Computed values

K2LiAlP2 (space group Ibam), Ba atom occupying a K lattice site (Ba_K) by DD-RSH-CAM (remark: further charges may be stable) → (0/+) thermodynamic transition level above the valence band edge 2.61 eV, donor ionization energy (0/+) 0.51 eV